At the rSCAN level, a two-dimensional structure of HfSSe (remark: doubtful) shows an ionization potential (IP) of 6.12 eV.
According to DFT-HSE06, a two-dimensional structure of BiSbSe₂Te (bilayer, one layer rotated by 180°, Se directly above Se) (remark: doubtful: the result may have an error that comes from the set-up or the analysis) has an ionization potential (IP) of 5.88 eV.
At the DFT-PBEsol level, a two-dimensional structure of GeBi₂SeTe₃ (remark: doubtful) shows an ionization potential (IP) of 4.49 eV.
At the DFT-PBE level, a two-dimensional structure of WSSe (parallel-stacked bilayer with Se in the hollow position) (remark: doubtful) shows an ionization potential (IP) of 5.61 eV.
According to DFT (LDA), a sheet of GeSb2Se4 (remark: doubtful) has an ionization potential (IP) of 5.75 eV.
According to DFT (LDA), a two-dimensional structure of lead selenide (bilayer, one layer rotated by 180°, Pb directly above Pb) (remark: doubtful) has an ionization potential (IP) of 6.14 eV.
According to PBE+D3(BJ), a two-dimensional structure of InGaS₂ (double layer, interlayer rotation 180°, S at the In top site) (remark: doubtful) has an ionization potential (IP) of 6.37 eV.
According to HSE03, a two-dimensional structure of lead iodide (untwisted bilayer, I over a subsurface I site of the other layer) has an ionization potential (IP) of 6.67 eV.
At the PBE+D3(BJ) level, a two-dimensional structure of In₂SeS (2L, θ = 180°, Se-over-hollow registry) (remark: doubtful) shows an ionization potential (IP) of 6.00 eV.
At the r²SCAN+D3(BJ) level, a sheet of GeSSe (remark: doubtful) shows an ionization potential (IP) of 5.87 eV.
According to DFT (LDA), a two-dimensional structure of ScBiSe₂Te (remark: doubtful) has an ionization potential (IP) of 5.02 eV.
According to DFT-HSE06, a two-dimensional structure of molybdenum ditelluride (2L, θ = 180°, Te-over-hollow registry) has an ionization potential (IP) of 5.22 eV.